compound & space group & functional & formation enthalpy [eV atom⁻¹] \\
\hline
InCu$_{3}$ & I4/mmm, no. 139 & DFT-LDA & 0.02 \\
SnIn$_{2}$Cu$_{4}$ & Cmcm, no. 63 & r2SCAN meta-GGA & -0.02 \\
2H-TaTe$_{2}$ & - & r2SCAN+rVV10 & -0.40 \\
Nb$_{3}$Ta$_{3}$Te$_{8}$ & P$\bar{6}$, no. 174 & optB88-vdW & -0.34 \\
Zr$_{2}$ScC$_{3}$ & C2/m, no. 12 & r2SCAN meta-GGA & -0.68 \\
GaAl7Sb8 & F-43m & r2SCAN+rVV10 & -0.23 \\
Mo2Ge3 & P-4c2 & r2SCAN meta-GGA & 0.08 \\
cubic SrVO3 & Pm-3m & r2SCAN meta-GGA & -3.04 \\